- disilver trioxide (Fdd2), indium replacing silver (InAg), with 25% indium: hybrid DFT (HSE06) calculated largest E_g near the Fermi energy 1.735 eV, calculated ε(lowest unoccupied) − ε(highest occupied) 1.735 eV
- lead diselenide (Pa3̄), bismuth replacing selenium (BiSe), site fraction 1/16: hybrid DFT (HSE06) calculated largest E_g near the Fermi energy 0.675 eV, calculated ε(lowest unoccupied) − ε(highest occupied) 0.000 eV
- S3 Se1 Si2 (Cm), arsenic replacing sulfur (AsS) (site 2 of 3), site fraction 1/24: evGW0@r2SCAN calculated largest E_g near the Fermi energy 2.491 eV, calculated ε(lowest unoccupied) − ε(highest occupied) 2.491 eV
- Pb7 Se6 Te1 (R3̄m), neutral vacant lead site (VPb) (site 1 of 4), supercell of 42 atoms: DFT (PBEsol) calculated largest E_g near the Fermi energy 0.333 eV, calculated ε(lowest unoccupied) − ε(highest occupied) 0.000 eV
- Be1 S4 Te3 Zn6 (Cm), neutral vacant tellurium site (VTe) (next to 2 Be and 2 Zn), supercell of 28 atoms: PBE0-1/3 calculated largest E_g near the Fermi energy 2.898 eV, calculated ε(lowest unoccupied) − ε(highest occupied) 2.898 eV
- Au1 I2 Rb3 (I4/mmm): DFT (r2SCAN) calculated largest E_g near the Fermi energy 3.343 eV, calculated ε(lowest unoccupied) − ε(highest occupied) 3.343 eV
- As1 Ga2 In2 P3 (Pm), neutral antisite phosphorus on the arsenic sublattice (PAs) (next to 1 Ga and 3 In), supercell of 32 atoms: hybrid DFT (HSE06) calculated largest E_g near the Fermi energy 1.345 eV, calculated ε(lowest unoccupied) − ε(highest occupied) 1.345 eV
- Ba5Bi2O2 (P4/mmm), neutral Ba vacancy (13-fold site), 36-atom cell: DD-RSH-CAM calculated largest E_g near the Fermi energy 0.659 eV, largest on-site spin moment 0.193 Bohr magnetons
- Ca3 Li1 O6 Sb1 (R3̄c), zinc replacing calcium (ZnCa), site fraction 1/12: HSEsol calculated largest E_g near the Fermi energy 4.904 eV, calculated ε(lowest unoccupied) − ε(highest occupied) 4.904 eV
- Ba2RuN2 (I4/mmm): r2SCAN0 calculated largest E_g near the Fermi energy 1.109 eV, calculated ε(lowest unoccupied) − ε(highest occupied) 1.109 eV
- Ba3 O9 Pb1 Ti2 (P3̄m1), fluorine replacing oxygen (FO) (next to 2 Ti), site fraction 1/18: DFT (r2SCAN) calculated largest E_g near the Fermi energy 1.808 eV, calculated ε(lowest unoccupied) − ε(highest occupied) 0.000 eV
- wurtz-stannite Cu₂CdSiS₄, selenium replacing sulfur (SeS) (site 1 of 3), site fraction 1/16: OFR2 calculated largest E_g near the Fermi energy 1.062 eV, calculated ε(lowest unoccupied) − ε(highest occupied) 1.062 eV; vs experiment: undoped Cu2CdSiS4 (wurtz-stannite, Pmn21): band gap = 2.45 eV (300 K, indirect)